Computed values

Compound  System  Functional  Remark  Energy relative to the bulk rutile (P42/mnm) phase and free H2O at 0 K [meV per cation]  Energy of the crystal that it was cut from relative to the bulk rutile (P42/mnm) phase [meV per cation]
free-standing α-PbO$_2$-type (Pbcn) GeO$_2$(100) slab with 6 cation layers  indices for (a, b, c) = (4.3, 5.3, 4.8) Å, 3 H$_2$O(ads) per 25 Å² on each side  LDA on r2SCAN+rVV10 geometries  not checked against measurements  -256.1  91.3